Calculated properties

ilmenite-type NiMnO3, start: r²SCAN / spin-polarised G0W0@r²SCAN / energy of the lowest unoccupied d state above the CBM (G0W0 from r2SCAN) 0.00 eV
barium iron fluoride (BaFeF4) [Cmc21], start: r²SCAN / spin-polarised G0W0@r²SCAN / energy of the lowest unoccupied d state above the CBM (G0W0 from r2SCAN) 0.09 eV